Calculated properties

Formula  Case  Method  Remark  Strain energy of the glass (at the transition state of migration) [eV]
Ru atom dissolved interstitially in amorphous Zn₂SiO₄  charge: 0, configurational average over supercells  DFT-r2SCAN  a learned potential made the glass; charge or spin leaves the guest in some cells; an electronic state is unsure  2.79